With r2SCAN+rVV10, we obtain for C8H12FeN2O4S (Pmc21) a K/G of 3.40, a longitudinal elastic wave velocity (v_l) of 5.23 km s⁻¹, a shear wave velocity of 2.40 km s⁻¹, a Debye-averaged speed of sound of 2.71 km s⁻¹, a Debye temperature θ_D of 388 K and a κ_min of 1.3 W/m-K.
With r2SCAN, we obtain for hexagonal Gd₃WO₆(BO₃) (P6₃, no. 173) a K/G of 2.15, a longitudinal elastic wave velocity (v_l) of 5.27 km s⁻¹, a shear wave velocity of 2.82 km s⁻¹, a Debye-averaged speed of sound of 3.15 km s⁻¹, a Debye temperature θ_D of 407 K and a κ_min of 1.1 W/m-K.